Calculations on LuRhH3 (Pm-3m) with r2SCAN yield an atomic volume of 9.3 Å^3/atom.

Calculations on Hf6Be22B (Fm-3m) with r2SCAN yield an atomic volume of 11.2 Å^3/atom.